formula  space group  functional  remark  maximum atomic magnetic moment μ_max [Bohr magnetons]  volume magnetization μ_0M [T]  absolute value of the spin polarization at E_F [%]  magnetic energy difference ΔE = E_other − E_FM (lowest-energy other order) [meV per magnetic atom]
hexagonal Nb2Ni3Ge  P6_3/mmc  revTPSS  the magnetic order is undecided  0.34  0.286  7  2